Calculated properties

We ran r²SCAN on Si: silicon with 1 Pd and 2 H added, and 1 Si removed, in charge state −1, structure c9ffad and found that its E_rel (start = 0) is -2.24 eV.
When HfO2: the (−111) surface of monoclinic HfO2 with 1 N and 3 H added, and 2 O removed, structure b3605b is calculated with PBEsol, the E_rel (start = 0) is -2.17 eV.